- a-InGaZnO4 (cooling rate 3 K/ps), In atom (with a share of the trapped electrons; neighbours O at 2.11, 2.21, 2.23 and 2.35 Å; nearest metal Zn at 2.58 Å; 2.5 Å from the defect) at interstitial H (charge -1; as a hydroxyl; nearest metals In at 2.5 Å, In at 2.5 Å, In at 2.7 Å, Zn at 2.8 Å and Zn at 2.8 Å): HSE06 ΔSCF on r2SCAN geometries (remark: not checked against measurements; a learned potential made the glass; it may ionize in a larger cell; metals trap two of the electrons, and in HSE06 such forms are almost never as stable as charge +1; includes a lasting rearrangement of the glass; without the cell's charged background, about 0.2 eV higher per unit of positive charge) In 3d core-level binding energy shift relative to the In average in the defect-free film -0.96 eV